* C13H13AgN6O4 [P-1]: r²SCAN+rVV10 first-neighbor distance r(N–H) 1.02 angstrom, first-neighbor distance r(C–H) 1.08 angstrom, first-neighbor distance r(O–N) 1.24 angstrom, first-neighbor distance r(C–N) 1.30 angstrom, closest C–C contact distance 1.38 angstrom, first-neighbor distance r(Ag–N) 2.22 angstrom
* MgAu4Zn5 [C2/m]: r²SCAN first-neighbor distance r(Au–Zn) 2.56 angstrom, first-neighbor distance r(Mg–Zn) 2.79 angstrom
* ordered FrBr0.25Cl0.75 [#65]: r²SCAN+rVV10 first-neighbor distance r(Fr–Cl) 3.51 angstrom, first-neighbor distance r(Fr–Br) 3.63 angstrom
* BaP4O11 [#14]: r²SCAN first-neighbor distance r(P–O) 1.46 angstrom, first-neighbor distance r(Ba–O) 2.61 angstrom
* K2NaHoCl6 [#14]: r²SCAN+rVV10 first-neighbor distance r(Ho–Cl) 2.61 angstrom, first-neighbor distance r(Na–Cl) 2.72 angstrom, first-neighbor distance r(K–Cl) 3.10 angstrom
* Ti2Mo4Ga3C3 [#15]: r²SCAN first-neighbor distance r(Mo–C) 2.10 angstrom, first-neighbor distance r(Ti–C) 2.11 angstrom, first-neighbor distance r(Mo–Ga) 2.75 angstrom
* C6H12Cl6N8O2P6 [#2]: r²SCAN+rVV10 first-neighbor distance r(C–H) 1.09 angstrom, first-neighbor distance r(C–O) 1.47 angstrom, first-neighbor distance r(C–N) 1.50 angstrom, first-neighbor distance r(P–N) 1.57 angstrom, first-neighbor distance r(P–O) 1.57 angstrom, first-neighbor distance r(P–Cl) 2.02 angstrom
* La4Sn2N [#139]: r²SCAN first-neighbor distance r(La–N) 2.50 angstrom, first-neighbor distance r(La–Sn) 3.30 angstrom